Computed values

Crystal  System  Method  Remark  Result
amorphous Al2O3 with 7.2 OH per nm²  reaction [C6H6N]* + Mo(C6H6)2 → [C6H6N]Mo(C6H6)* + C6H6 at a full inhibitor layer of aniline (bound by aniline + OH* → C6H6N* + H2O; 4.5 per nm²), less one molecule per cell,, 1.11 nm² cell, gas at 10 Pa  transition-state theory on HSE06-D3(BJ)//r²SCAN+rVV10  not checked against measurements; a structure isn't fully relaxed; from a constrained structure, not a true saddle; one patch of a glass that a learned potential made; the slab has a lower form; the true top may be higher; with estimated vibrations  log10 of the site-normalized net reaction rate in s⁻¹ at 150 °C, with competing channels neglected -23.0; log10 of the site-normalized net reaction rate in s⁻¹ at 250 °C, with competing channels neglected -18.5; log10 of the site-normalized net reaction rate in s⁻¹ at 350 °C, with competing channels neglected -15.3
N2/Ni(111)  -  detailed balance with unit sticking on r²SCAN+rVV10//rev-vdW-DF2  the same calculation in rev-vdW-DF2 missed its lab check on binding energies  log10 of the thermal desorption rate constant k_des in s⁻¹ at 200 °C 9.5; log10 of the thermal desorption rate constant k_des in s⁻¹ at 300 °C 10.4; log10 of the thermal desorption rate constant k_des in s⁻¹ at 400 °C 11.0
pseudomorphic Al/Pd(110)  -  r²SCAN+rVV10  this method missed its lab check on wetting; the program warned about an electronic state; the slab's magnetism may be an artefact  energy cost per film atom of growing monolayer 1 from strain-free bulk metal (negative when wetting is favoured) -2.14 eV; incremental formation energy per atom of layer 2 vs. unstrained bulk metal 0.03 eV; incremental formation energy per atom of layer 3 vs. unstrained bulk metal -0.23 eV; Δγ for the first monolayer, bulk-metal reference -3.21 J m⁻²; Eb(1 ML) = (E_slab + N E_atom − EML/slab)/N 5.88 eV; E_buried − E_overlayer per film atom, for the first monolayer under the top substrate layer -0.11 eV
Mn segregated at the fcc Ir Σ5 (210)[001] symmetric tilt GB  sitting substitutionally on Ir positions, solute excess counted as 1.21 solute atoms per nm²  PBEsol  -  m_Mn, magnetic moment of the Mn solute 3.45 Bohr magnetons
reaction of the [Cu(H2O)4]⁺ cation with the C2H2O2S²⁻ dianion in water to produce [Cu(C2H2O2S)(H2O)2]⁻ plus 2 H2O  ligand, in any protonation state: thioglycolate  ωB97M-V/SMD//B3LYP-D4 with 12 explicit outer waters plus a DLPNO-CCSD(T) correction found without them  the same calculation in ωB97M-V/SMD missed its lab check; the method's mean absolute error on like measurements is 2.3 log units  log10 of the stability constant at 25 °C 14.5
monoclinic HfO2 (P21/c), 12.5% Ce on cation sites, with adjacent dopant planes stacked along the polar phase's c axis  Hf28Ce4O64 cell at its equilibrium lattice parameters  r²SCAN+rVV10  -  monoclinic angle β 98.9 degrees; volume per cation 35.27 Å^3
SiHCH3* → CH3* + SiH* on W(110)  -  harmonic transition-state theory on rev-vdW-DF2  this method missed its lab check on barriers  log10(k1/s⁻¹), forward step, T = 200 °C 0.9; log10(k1/s⁻¹), forward step, T = 300 °C 2.9; log10(k1/s⁻¹), forward step, T = 400 °C 4.3; base-10 logarithm of the per-site reverse rate constant in s⁻¹ at 300 °C and unit coverages 2.7
baddeleyite (ZrO2)  nitrogen–hydrogen defect pair (N(O)–H(i)), most stable geometry for each charge state  DD-r²SCAN  not checked against measurements  minimum principal component of the elastic dipole tensor for q = 0 (positive = expansive) -1.5 eV; second-largest principal component of the elastic dipole tensor for charge state 0 (positive if the defect expands the lattice) 2.0 eV; largest principal value of the elastic dipole tensor in charge state 0 (positive for lattice expansion) 6.5 eV
non-polar orthorhombic (Pbcn) HfO2 with Si on 6.25% of the cation sites  clamped to the polar phase's (001) plane at -1% biaxial strain, in its own lowest orientation, one quasi-random Hf30Si2O64 cell  r²SCAN+rVV10  not checked against measurements  computed energy band gap (counting any defect levels) 4.93 eV
monoclinic (P21/c) ZrO2 with Ca on 3.12% of the cation sites and compensating vacancies on 1.56% of the O sites  stress-free, one quasi-random Zr31CaO63 cell  HSE06 on r²SCAN+rVV10 geometries  not checked against measurements  highest occupied state relative to that of the ferroelectric Pca2_1 phase (anion alignment) 0.00 eV; ΔE_CBM vs polar Pca21 phase (anion alignment) 0.17 eV
zircon (ZrSiO4)  substitutional scandium on the zirconium site (Sc(Zr))  DD-RSH-CAM  a further charge may be stable; this method missed its lab check  q_max (stable charge states) 1 e; lowest value of q among the stable charge states -1 e
pair of neutral N and Os atoms in vacuum  lowest-lying state found, central collision (b = 0), energy in the centre-of-mass frame  scalar-relativistic LDA  not checked against measurements; lacks spin-orbit coupling, which matters here  classical turning point at 1 eV 1.244 Å; classical turning point at 3 eV 1.217 Å; classical turning point at 10 eV 1.145 Å; classical turning point at 30 eV 1.024 Å; classical turning point at 100 eV 0.843 Å